DFT results

At the PBE+D3(BJ) level, the Cs-Rb-Au-Sn compound Cs2Rb2Au7Sn2 in R3m shows a DOS near E_F (about ±0.4 eV) of 0.251 states/eV per atom.
According to DFT (LDA), the (010) surface plane of indium aluminum phosphide (In2AlP3) in Cc (12.2 Å thick film) has an ionization energy of 5.49 eV.
At the AM05 level, rutile (titanium dioxide) shows a calculated direct gap E_g,dir of 1.772 eV. Experimentally, TiO2 (P42/mnm) has a smallest direct gap of 3.2 eV (rutile).
At the DFT-PBE level, a neutral P vacancy (site 1 of 3) in Ga2PAs in C2 (36-atom cell, from the pure elements) shows a formation energy of 3.23 eV.
According to DFT-r2SCAN, the Va_{O}× defect (site 3 of 4) in ordered Sn0.5Si0.5O2 in Pc (24-atom supercell, elemental reference states) has a formation energy of 3.65 eV.
At the DFT-PBEsol level, the (11-20) surface of Cd2SeTe in P3m1 (6.7 Å film) shows an electron affinity χ of 3.90 eV.
According to DFT-PBEsol, MnFe2Co3P3 in Amm2 has a V/N of 10.6 Å³/atom.
According to DFT (LDA), the W_{Mo} defect in molybdenum (1 of 32 replaced) has an a of 3.111 Å, an average nearest-neighbor distance at the 8-coordinate dopant site of 2.697 Å and a per-atom volume change ΔV/V_0 of 0.083 %.
According to PBE+rVV10L, a free-standing 2D crystal of indium gallium telluride (In2GaTe4) in P3m1 (1-layer-thick film) (remark: doubtful: it includes the strain energy of another functional's geometry) has a formation energy from the elements of -0.17 eV per atom.
At the DFT-PBEsol level, the (110) surface plane of Mg-Ag-La compound MgAg2La in Fm-3m (10.1 Å thick film) shows a DOS near E_F (about ±0.2 eV) of 0.792 states/eV per atom.
According to DFT-PBEsol, Sb substituting for Ge in Sn2GeSTe2 in P3m1 (1 in 4) (remark: doubtful: it includes the strain energy of another functional's geometry) has a ΔE_sub of 0.64 eV.
According to SevenNet-l3i5+D3(BJ) (machine-learned potential), Ag2Bi2TeSCl4 in Amm2 has a V/N of 25.0 Å³/atom.
According to DFT-HSE06, a (100)-oriented ordered Hf0.5Ti0.5O2 surface in C2 (4.8 Å thick film) has an ionization energy of 9.09 eV.
According to DFT-PBEsol, a thin (100)-oriented layer of ordered PtGe0.5Si0.5 (~7 Å thick ({110} of the parent tetragonal lattice), outermost Ge replaced by Sn) has a DOS near E_F (about ±0.2 eV) of 0.339 states/eV per atom.
According to DFT-PBE, Pb substituting for Ga in PtGa2 in I4/mmm (under -0.8% of biaxial strain in the (001) plane, 1 in 16) has an a of 4.215 Å, a c-axis lattice parameter of 6.259 Å, an average nearest-neighbor distance at the 4-coordinate dopant site of 2.744 Å and a per-atom volume change ΔV/V_0 of 2.794 %.
At the DFT (LDA) level, ordered AlAs0.75P0.25 in P-43m shows an isotropic shear modulus μ (Hill approximation) of 42.96 GPa, an E_Hill of 108.9 GPa, a highest phonon frequency at q = 0 for the cell used in the calculation of 406.0 1/cm, an E_mix (ref. AlAs and AlP, both F-43m) of 4.043 meV/atom, a Poisson's ratio from the Hill-averaged bulk and shear moduli of 0.268 and an empirically estimated Vickers hardness of 6.487 GPa.